| Formula | Space group | Functional | Calculated band gap [eV] |
|---|---|---|---|
| LaCu₂AlSe₄ | P3₁21 | r2SCAN | 1.1 |